- VMoN₂ (Pmm2, no. 25): PBEsol computed band gap Eg 0.00 eV